First-principles data

According to rev-vdW-DF2, the reaction Al(N(CH3)2)Cl2* → AlCl2* + N(CH3)2* on Al/Ru-terminated RuAl(110) has a transition-state Al–N bond length for the bond being broken of 2.38 angstrom, a ν‡ (magnitude of the imaginary frequency, fixed slab) of 101 cm-1, a net atomic Bader charges summed over the adsorbate in the transition state of -0.15 e and a ΔZPE‡ (forward) of 0.06 eV.